First-principles data

formula, space group, system, functional, remark, result
W₂TiMoTe₈, #156, +0.8% axial strain in the [11̄00] direction, mBEEF, -, DOS within ~0.4 eV of E_F 0.250 states/eV per atom
Zr6C3N2, C2/m, -, BEEF-vdW, doubtful: it includes the strain energy of another functional's geometry, E_form -1.22 eV/atom
Sr6AsP2At3, C2/m, "+2% uniaxial strain along [100], other dimensions held", r2SCAN, doubtful, directional harmonic mean hole mass ⟨1/m_h*⟩⁻¹ 0.827 m₀
HgI, P63mc, at 0.5 GPa, RPA@r2SCAN, -, enthalpy relative to the I4/mmm phase 386.8 meV per atom